DFT results

Crystal & Symmetry & Case & Method & Remark & Result \\
\hline
W2MoCo3 & Pmm2 & - & PBEsol & - & electronic density of states near the Fermi level (within about 0.2 eV) 1.129 states/eV per atom \\
PbBi2O6 & P-31m & - & r²SCAN & - & average volume per atom 16.1 Å³ per atom \\
SnPb$_{4}$S$_{2}$Te$_{3}$ & I4mm, No. 107 & ε$_{biax}$ = -1.6% in the (001) plane & PBEsol & - & average volume per atom 29.1 Å³ per atom \\
SnC$_{2}$N$_{4}$ & Pn$\bar{3}$m, No. 224 & - & BLYP & - & average volume per atom 28.6 Å³ per atom \\
SnNS3 & R-3 & - & r2SCAN+rVV10 & - & density 3.771 g/cm3; avg. NN distance r$_{NN}$ 1.893 angstrom; a 5.629 angstrom; c-axis lattice parameter 22.04 angstrom; mean N-site bond distance (CN = 4) 2.155 angstrom \\
BaSrCuP$_{2}$ & Cmc2$_{1}$, No. 36 & ε$_{biax}$ = -1% in the (001) plane & HSE06 & - & calculated bandgap 0.00 eV \\
CuPN$_{2}$ & I$\bar{4}$2d, No. 122 & ε$_{biax}$ = +1.6% in the (100) plane & r²SCAN & - & ΔE vs. the undeformed cell 4.941 meV per atom; mean in-plane stress σ$_{∥}$ (positive = tensile) 5.396 GPa \\
Zr$_{2}$Nb$_{3}$CrN$_{6}$ & P3m1, No. 156 & ferromagnetic (10$\bar{1}$0) planes stacked antiferromagnetically & PBEsol & - & electronic density of states near the Fermi level (within about 0.4 eV) 0.464 states/eV per atom; largest atomic spin magnetic moment 1.840 Bohr magnetons; energy relative to the FM-initialized state 147.1 meV per Cr atom \\
La$_{3}$Au$_{2}$ & R$\bar{3}$c, No. 167 & - & PBEsol & without LO-TO splitting & highest phonon wavenumber at q = 0 (without LO–TO splitting) 123 cm^-1 \\
MnPtCu2 & P4/mmm & at 2.5 GPa & PBEsol+SOC & - & electronic density of states near the Fermi level (within about 0.2 eV) 0.358 states/eV per atom; largest atomic spin magnetic moment 3.770 Bohr magnetons; max. abs. orbital moment on a single atom 0.042 Bohr magnetons \\
Mn$_{3}$Al$_{2}$B$_{2}$ & Cmmm, No. 65 & ferromagnetic (100) planes stacked antiferromagnetically & LDA & - & electronic density of states near the Fermi level (within about 0.4 eV) 0.715 states/eV per atom; largest atomic spin magnetic moment 1.626 Bohr magnetons \\
CuAl$_{8}$ & I4/mmm, No. 139 & - & r²SCAN & - & elastic constant C$_{33}$ 167.6 GPa; elastic constant C$_{44}$ 56.09 GPa; Hill-averaged Poisson ratio 0.272; polycrystalline longitudinal elastic wave velocity v$_{l}$ 7.115 km/s; transverse sound velocity v$_{t}$ of the polycrystalline aggregate 3.984 km/s; Debye temperature Θ$_{D}$ from the average sound velocity 531.1 K \\
CdHg$_{3}$Zn$_{4}$S$_{8}$ & P3m1, No. 156 & - & r²SCAN & - & average volume per atom 22.6 Å³ per atom \\
Ag$_{6}$AsPS$_{6}$ & R3, No. 146 & at 0.5 GPa & r2SCAN+D3(BJ) & - & effective mass of electrons 0.48 m₀ \\
AgAu$_{3}$Pb & C2/c, No. 15 & - & PBEsol & - & lowest Γ-point phonon frequency excluding acoustic modes (imaginary reported as negative) 24.84 cm^-1 \\
CdZnTe$_{2}$ & P$\bar{4}$m2, No. 115 & under uniaxial strain of +3% in the [110] direction, other dimensions fixed & PBEsol & - & effective mass of electrons 0.06 m₀ \\